NSe2O in P-1 (at 1 GPa) was studied in r2SCAN+D3(BJ), where its a-axis lattice constant equals 4.047 Å, its lattice parameter b equals 7.785 Å, its c equals 10.22 Å, its calculated density equals 4.261 g cm⁻³, its ⟨dNN⟩ equals 1.712 Å and its shortest N–neighbor distance in the first coordination shell equals 1.712 Å. Pt3SSe2Te3 in P3m1, trigonal (under uniaxial strain of +2% in the [1-100] direction) was studied in r2SCAN+D3(BJ), where its a-axis lattice constant equals 3.924 Å, its c equals 15.26 Å, its calculated density equals 9.569 g cm⁻³, its ⟨dNN⟩ equals 2.580 Å, its shortest Te–neighbor distance in the first coordination shell equals 2.624 Å and its distance from tellurium to the furthest atom in its first coordination sphere equals 2.654 Å. RhPtNiAl3 in P3m1 (-4.5% biaxial strain in the (0001) plane) was studied in DFT (r2SCAN), where its a-axis lattice constant equals 4.014 Å, its c equals 5.417 Å, its calculated density equals 9.616 g cm⁻³, its ⟨dNN⟩ equals 2.470 Å, its shortest Rh–neighbor distance in the first coordination shell equals 2.478 Å and its distance from rhodium to the furthest atom in its first coordination sphere equals 2.961 Å. Within DFT (r2SCAN), InGaB2N4 in I-42m, tetragonal (P = 4.5 GPa) is found to have an a-axis lattice constant of 4.060 Å, a c of 8.795 Å, a calculated density of 6.006 g cm⁻³, a ⟨dNN⟩ of 1.739 Å, a shortest In–neighbor distance in the first coordination shell of 2.056 Å and a distance from indium to the furthest atom in its first coordination sphere of 2.056 Å.